First-principles data

1. β-Si$_3$N$_4$ [P6$_3$/m, no. 176], Si-site Ge, neutral: DFT-r2SCAN shortest Ge–N distance around Ge (×4) 1.83 Å, radial force constant k$_r$ between Ge and each of its 4 nearest N neighbours 17.0 eV/Å²
2. wurtzite InN [P6$_3$mc, no. 186], In-site Ge, charge +1: DFT-r2SCAN shortest Ge–N distance around Ge (×4) 1.92 Å, radial force constant k$_r$ between Ge and each of its 4 nearest N neighbours 9.0 eV/Å²